NiRe2O8 (space group C2/m), (1 1 -1) surface plane, terminated by O over O and O, from the bulk band edges by HSE06 => electron affinity (EA) 4.41 eV
In6MoO12 (space group R-3), vacancy on the Mo sublattice by r2SCAN with HSE06 band edges => unpaired electron count at charge -6 0.00
wurtzite GaN (space group P63mc), P on N's site next to Sc on Ga's site by HSE06 (remark: shallow levels aren't counted) => lowest stable charge state 0 e
Cs2KFeF6 (space group Fm-3m), (1 1 0) surface plane, terminated by 2 F over Cs2KFeF2, from the bulk band edges by r2SCAN+U => ionisation energy 7.25 eV
Hf2TeS6 (space group C2/m), P on S's site, site 4i at 0.49 0 0.74, in the growth that favours it most by r2SCAN+rVV10 with HSE06 band edges (remark: further charges may be stable) => energy of defect formation with the Fermi level at the gap centre 1.66 eV
ThCr2Si2-type TbIr2Si2, (1 0 1) surface plane, terminated by a half-occupied layer of Tb over Ir by r²SCAN => specific surface energy 2.23 J/m²
B2 CsI, (1 1 0) surface plane, terminated by CsI over CsI by r2SCAN+rVV10 => specific surface energy 0.22 J/m²
hexagonal Al4SiC4, (21-30) surface plane, terminated by Al3C2 over Al2Si2C4 by r²SCAN => theoretical surface bandgap E_g 1.12 eV